Simulation summary

r²SCAN run on YPd5Al2 (I4/mmm) finished: phonon energy at 50% accumulation of the 77 K electrical resistivity = 14 meV